DFT results

| Crystal | Space group | Method | Number of 3d electrons per manganese atom in filled states | Mn 3d-band center vs. EF (occupied states) [eV] | Number of 3d electrons per vanadium atom in filled states | V 3d-band center vs. EF (occupied states) [eV] | Number of 4p electrons per selenium atom in filled states | Se 4p-band center vs. EF (occupied states) [eV] |
|---|---|---|---|---|---|---|---|---|
| Li3MnV2Se6 (lithium manganese vanadium selenide) | C2/m, #12 | r²SCAN | 5.3 | -3.38 | 3.7 | -1.93 | 4.9 | -3.11 |